Simulation summary

Task: estimate the DFT (PBE) result for the (112̄0) face of BaPtSb in P6̄m2, no. 187 (11.3 Å thick film).
Answer: density of states within about 0.2 eV of the Fermi level 0.630 states/eV per atom

Q: What does DFT (PBEsol) give for rock-salt TiC?
A: The density of states within about 0.2 eV of the Fermi level is 0.150 states/eV per atom and the mean Fermi velocity is 5.667 10⁵ m/s.

Q: What does DFT (LDA) give for the (010) face of PdS₂ in Pbca, no. 61 (8.4 Å thick film)?
A: The density of states within about 0.2 eV of the Fermi level is 0.332 states/eV per atom.

Task: estimate the DFT (PBE) result for the (11-20) surface of AuAgAl in R3m (7.4 Å film).
Answer: density of states within about 0.2 eV of the Fermi level 0.306 states/eV per atom